Calculated properties

| Formula | Symmetry | Case | Method | Remark | Result |
|---|---|---|---|---|---|
| ZnSnAsP | Cc | electrons | r2SCAN+SOC | The undoped crystal's own electrons and holes change the coefficient by 10 μV/K or more up to 10¹⁸ per cm³ at 900 K, and the second set's often at heavier doping and lower temperature too. Those values hang on the gap, and on giving electrons and holes the same relaxation time. r2SCAN usually makes a gap too narrow. HSE06 gives these bands a gap of 1.14 eV | maximum PF/τ at 300 K with a Seebeck coefficient of at least 100 μV/K in magnitude 0.94 ×10¹⁰ W/(m K² s) |
| triclinic InPO₄·H₂O | P1̄ | electrons in the conduction band | r2SCAN+SOC | - | largest ratio of power factor to scattering time at 300 K 2.8 ×10¹⁰ W/(m K² s); largest ratio of power factor to scattering time at 600 K 7.8 ×10¹⁰ W/(m K² s); largest ratio of power factor to scattering time at 900 K 14 ×10¹⁰ W/(m K² s) |
| tetragonal Ag₂HgSe₄Si | I4̄2m | mobile holes (h⁺) | r2SCAN+SOC | The undoped crystal's own electrons and holes change the coefficient by 10 μV/K or more up to 10¹⁹ per cm³ at 600 K and up to 10²⁰ at 900 K, and the second set's often at heavier doping and lower temperature too. Those values, of which some even have their sign reversed, hang on the gap, and on giving electrons and holes the same relaxation time. r2SCAN usually makes a gap too narrow. HSE06 gives these bands a gap of 0.94 eV | largest ratio of power factor to scattering time at 300 K 12 ×10¹⁰ W/(m K² s); largest ratio of power factor to scattering time at 600 K 34 ×10¹⁰ W/(m K² s); largest ratio of power factor to scattering time at 900 K 52 ×10¹⁰ W/(m K² s) |
| triclinic BrF₃RbSb | P1̄ | electrons in the conduction band | HSE06+SOC | - | largest ratio of power factor to scattering time at 300 K 4.4 ×10¹⁰ W/(m K² s); largest ratio of power factor to scattering time at 600 K 12 ×10¹⁰ W/(m K² s); largest ratio of power factor to scattering time at 900 K 15 ×10¹⁰ W/(m K² s) |